DFT results

Within harmonic transition-state theory on r2SCAN+rVV10//rev-vdW-DF2, the Mo((CH3)3CN)2(N(CH3)2)2* → Mo(CH3C(CH2)(CH3)N)((CH3)3CN)(N(CH3)2)2* + H* step on Mo(321) with a preadsorbed NH layer of 9.0 nm⁻² (periodic surface cell of 1.67 square nanometres) (remark: the same calculation in rev-vdW-DF2 missed its lab check on clean surfaces' barriers; the layer rearranges into a higher form than its reference, and a lower one may exist; it may split as it lands; the barrier may be far too high, as the path may not begin at the reactant's lowest pose; the search may have missed a lower arrangement of the layer; may be too fast, as any rise to the separated fragments isn't counted) is found to have a log10 of the forward rate constant in s⁻¹ at 200 °C of -7.5, a log10 of the forward rate constant in s⁻¹ at 300 °C of -3.4 and a log10 of the forward rate constant in s⁻¹ at 400 °C of -0.5.
loss of one H atom from adsorbed CH3CH(CH3)NCCH3 to the surface, forming CH3C(CH3)NCCH3* and H*, on Al-terminated NiAl(100) was studied in harmonic transition-state theory on RPBE//rev-vdW-DF2, where its log10 of the forward rate constant in s⁻¹ at 200 °C equals 3.6, its log10 of the forward rate constant in s⁻¹ at 300 °C equals 5.1, its log10 of the forward rate constant in s⁻¹ at 400 °C equals 6.3 and its log10 of the site-normalized backward rate constant in s⁻¹ at unit coverages, 300 °C equals 8.2.
Within harmonic transition-state theory on RPBE//rev-vdW-DF2, the reaction Hf(NH)F3* → Hf(NH)F2* + F* on Hf/N-terminated HfN(100) is found to have a log10 of the forward rate constant in s⁻¹ at 200 °C of 1.9, a log10 of the forward rate constant in s⁻¹ at 300 °C of 4.0, a log10 of the forward rate constant in s⁻¹ at 400 °C of 5.4 and a log10 of the site-normalized backward rate constant in s⁻¹ at unit coverages, 300 °C of 5.1.
the reaction Ir(C2H4)2(Cp)* → Ir(C2H4)(Cp)* + C2H4* on Ir(111) precovered with 7.4 O per nm² (1.61 nm² cell) was studied in harmonic transition-state theory on optB88-vdW//rev-vdW-DF2 (remark: the same calculation in rev-vdW-DF2 missed its lab check on clean surfaces' barriers; the barrier may be far too high, as the path may not begin at the reactant's lowest pose; DFT didn't follow the whole path; may be too fast, as any rise to the separated fragments isn't counted), where its log10 of the forward rate constant in s⁻¹ at 200 °C equals 1.5, its log10 of the forward rate constant in s⁻¹ at 300 °C equals 3.7 and its log10 of the forward rate constant in s⁻¹ at 400 °C equals 5.2.
Within harmonic transition-state theory on r2SCAN+rVV10//rev-vdW-DF2, Si2Cl6* ⟶ SiCl2SiCl3* + Cl* on a 5.1 nm⁻² F-precovered, Si-terminated IrSi(011) surface (b < a < c) (periodic surface cell of 1.57 square nanometres) (remark: the same calculation in rev-vdW-DF2 missed its lab check on clean surfaces' barriers; the saddle has no imaginary mode on a rigid slab; may be too fast, as any rise to the separated fragments isn't counted) is found to have a log10 of the forward rate constant in s⁻¹ at 200 °C of -4.0, a log10 of the forward rate constant in s⁻¹ at 300 °C of -1.3, a log10 of the forward rate constant in s⁻¹ at 400 °C of 0.6 and a log10 of the probability of reaction per impinging gas molecule at 300 °C, provided the layer does not block it of -13.2.
Within harmonic transition-state theory on RPBE//rev-vdW-DF2, the Al(acac)(CH3)2* → Al(acac)(CH3)* + CH3* step on rhodium (100) (acac: acetylacetonate) (remark: the reactant is unbound in this method, so this means little) is found to have a log10 of the forward rate constant in s⁻¹ at 200 °C of 8.6, a log10 of the forward rate constant in s⁻¹ at 300 °C of 9.3 and a log10 of the forward rate constant in s⁻¹ at 400 °C of 9.8.
Within harmonic transition-state theory on optB88-vdW//rev-vdW-DF2, SiHCl3(ad) → SiHCl2(ad) + Cl(ad) on Co/Si-terminated CoSi(100) precovered with PF3 at 4.3 × 10¹⁴ cm⁻² (periodic surface cell of 1.17 square nanometres) (remark: the same calculation in rev-vdW-DF2 missed its lab check on clean surfaces' barriers; an adsorbed state may be short-lived; the saddle has no imaginary mode on a rigid slab; an earlier saddle may be higher) is found to have a log10 of the forward rate constant in s⁻¹ at 200 °C of -3.5, a log10 of the forward rate constant in s⁻¹ at 300 °C of -0.9 and a log10 of the forward rate constant in s⁻¹ at 400 °C of 0.9.
Within harmonic transition-state theory on rev-vdW-DF2, the elementary step (CH3)2NNH2* → N(CH3)2* + NH2* over Ru(0001) in the presence of 9.8 preadsorbed NH species per nm² (periodic surface cell of 1.02 square nanometres) (remark: this method missed its lab check on clean surfaces' barriers; the layer rearranges into a higher form than its reference, and a lower one may exist; may be too fast, as any rise to the separated fragments isn't counted) is found to have a log10 of the forward rate constant in s⁻¹ at 200 °C of 3.9, a log10 of the forward rate constant in s⁻¹ at 300 °C of 5.1 and a log10 of the forward rate constant in s⁻¹ at 400 °C of 6.0.
the bond-breaking step that turns adsorbed AlH3 into adsorbed AlH2 plus hydrogen adatom on Al/Ru-terminated RuAl(110) was studied in harmonic transition-state theory on RPBE//rev-vdW-DF2, where its log10 of the forward rate constant in s⁻¹ at 200 °C equals 12.0, its log10 of the forward rate constant in s⁻¹ at 300 °C equals 12.2, its log10 of the forward rate constant in s⁻¹ at 400 °C equals 12.3 and its log10 γ at 300 °C, γ = reaction probability per gas-surface collision equals 0.0.
Within harmonic transition-state theory on RPBE//rev-vdW-DF2, the Al(CH3)3I* → Al(CH3)3* + I* step on a θ-CuAl2(101) slab with mixed Al/Cu termination (remark: only an estimate, as no saddle converged) is found to have a log10 of the forward rate constant in s⁻¹ at 200 °C of 12.2, a log10 of the forward rate constant in s⁻¹ at 300 °C of 12.3, a log10 of the forward rate constant in s⁻¹ at 400 °C of 12.4 and a log10 of the site-normalized backward rate constant in s⁻¹ at unit coverages, 300 °C of 11.0.
Within harmonic transition-state theory on rev-vdW-DF2, the bond-breaking step that turns adsorbed SiCl2F2 into adsorbed SiClF2 plus chlorine adatom on Co/Si-terminated CoSi2(110) (remark: this method missed its lab check on barriers) is found to have a log10 of the forward rate constant in s⁻¹ at 200 °C of 6.1, a log10 of the forward rate constant in s⁻¹ at 300 °C of 7.1, a log10 of the forward rate constant in s⁻¹ at 400 °C of 7.8, a log10 of the site-normalized backward rate constant in s⁻¹ at unit coverages, 300 °C of 0.1 and a log10 γ at 300 °C, γ = reaction probability per gas-surface collision of -6.3.
Within harmonic transition-state theory on RPBE//rev-vdW-DF2, CNH2* dissociation into NH2* and C* on the Si-terminated Mo5Si3(110) surface is found to have a log10 of the forward rate constant in s⁻¹ at 200 °C of -7.9, a log10 of the forward rate constant in s⁻¹ at 300 °C of -4.3, a log10 of the forward rate constant in s⁻¹ at 400 °C of -1.7 and a log10 of the site-normalized backward rate constant in s⁻¹ at unit coverages, 300 °C of -1.8.
Within harmonic transition-state theory on RPBE//rev-vdW-DF2, *Ti(CH3)Cl3 + *H → *Ti(CH3)Cl2 + *HCl on C54-TiSi2(111), Si-terminated, with 17.6 H/nm² preadsorbed (periodic surface cell of 1.36 square nanometres) (remark: the surface itself rearranges; the layer rearranges into a higher form than its reference, and a lower one may exist; it may split as it lands; the layer has a lower arrangement that the search missed; the barrier may be far too high, as the path may not begin at the reactant's lowest pose; the search may have missed a lower arrangement of the layer; may include a further rebuilding of the surface; may be too fast, as any rise to the separated fragments isn't counted) is found to have a base-10 logarithm of the per-site forward rate constant in s⁻¹ at 200 °C and unit coverages of -12.4, a base-10 logarithm of the per-site forward rate constant in s⁻¹ at 300 °C and unit coverages of -7.7 and a base-10 logarithm of the per-site forward rate constant in s⁻¹ at 400 °C and unit coverages of -4.4.
CF2C(OH)CHC(CF3)OH(ads) → CF3C(O)CHC(CF2)OH(ads) + H(ads) on Al/Cu-terminated η2-CuAl(001) in the b < c < a axis setting was studied in harmonic transition-state theory on RPBE//rev-vdW-DF2, where its log10 of the forward rate constant in s⁻¹ at 200 °C equals 6.0, its log10 of the forward rate constant in s⁻¹ at 300 °C equals 7.3, its log10 of the forward rate constant in s⁻¹ at 400 °C equals 8.2, its log10 of the site-normalized backward rate constant in s⁻¹ at unit coverages, 300 °C equals 0.5 and its log10 γ at 300 °C, γ = reaction probability per gas-surface collision equals -5.6.
Within harmonic transition-state theory on optB88-vdW//rev-vdW-DF2, the reaction Mo(HN(CH3)2)(N(CH3)2)3N* → Mo(N(CH3)2)3N* + HN(CH3)2* on Mo/N-terminated β-Mo2N(001) (remark: the same calculation in rev-vdW-DF2 missed its lab check on barriers; only an estimate, as no saddle converged) is found to have a log10 of the forward rate constant in s⁻¹ at 200 °C of 5.2, a log10 of the forward rate constant in s⁻¹ at 300 °C of 6.8, a log10 of the forward rate constant in s⁻¹ at 400 °C of 8.0 and a log10 of the site-normalized backward rate constant in s⁻¹ at unit coverages, 300 °C of -9.7.
the surface reaction C2H2* → CHC* + H* on CsCl-type RuSi (110), Ru/Si-terminated, carrying 14.4 Si per nm² beforehand (periodic surface cell of 0.97 square nanometres) was studied in harmonic transition-state theory on RPBE//rev-vdW-DF2 (remark: the surface itself rearranges; an adsorbed state may be short-lived; the barrier may be too high, as the path starts above the reactants' lowest state; the barrier may be too low, as DFT didn't follow the whole path), where its log10 of the forward rate constant in s⁻¹ at 200 °C equals -5.7, its log10 of the forward rate constant in s⁻¹ at 300 °C equals -2.4 and its log10 of the forward rate constant in s⁻¹ at 400 °C equals 0.0.
Within harmonic transition-state theory on rev-vdW-DF2, the surface reaction AlH3F* + ZrF3* → ZrHF3* + AlH2F* on Al-terminated D0_23-ZrAl3(110) (remark: this method missed its lab check on barriers) is found to have a base-10 logarithm of the per-site forward rate constant in s⁻¹ at 200 °C and unit coverages of 10.8, a base-10 logarithm of the per-site forward rate constant in s⁻¹ at 300 °C and unit coverages of 11.3, a base-10 logarithm of the per-site forward rate constant in s⁻¹ at 400 °C and unit coverages of 11.6 and a log10 of the site-normalized backward rate constant in s⁻¹ at unit coverages, 300 °C of 4.7.
Within harmonic transition-state theory on RPBE//rev-vdW-DF2, the cleavage of adsorbed CH3 to adsorbed CH2 plus adsorbed H on Al/Sc-terminated Al3Sc(111) precovered to 8.6 CH3 per nm² (periodic surface cell of 1.16 square nanometres) is found to have a log10 of the forward rate constant in s⁻¹ at 200 °C of 2.4, a log10 of the forward rate constant in s⁻¹ at 300 °C of 4.3, a log10 of the forward rate constant in s⁻¹ at 400 °C of 5.6 and a log10 of the site-normalized backward rate constant in s⁻¹ at unit coverages, 300 °C of 1.2.
Within harmonic transition-state theory on rev-vdW-DF2, the dissociation of adsorbed SiH3Br into adsorbed SiH3 and Br on Mo/Si-terminated tetragonal MoSi2(110) (remark: this method missed its lab check on barriers; it probably has a faster way to split) is found to have a log10 of the forward rate constant in s⁻¹ at 200 °C of 11.8, a log10 of the forward rate constant in s⁻¹ at 300 °C of 11.9, a log10 of the forward rate constant in s⁻¹ at 400 °C of 12.0, a log10 of the site-normalized backward rate constant in s⁻¹ at unit coverages, 300 °C of 10.6 and a log10 γ at 300 °C, γ = reaction probability per gas-surface collision of 0.0.
the reaction Pt(CH2)(CH3)(cod)* → Pt(CH3)(cod)* + CH2* on Pt(111) (cod: 1,5-cyclooctadiene) was studied in harmonic transition-state theory on r2SCAN+rVV10//rev-vdW-DF2 (remark: the same calculation in rev-vdW-DF2 missed its lab check on barriers; an adsorbate's ring lies on the surface, and has nearly left its metal), where its log10 of the forward rate constant in s⁻¹ at 200 °C equals 8.0, its log10 of the forward rate constant in s⁻¹ at 300 °C equals 9.0 and its log10 of the forward rate constant in s⁻¹ at 400 °C equals 9.7.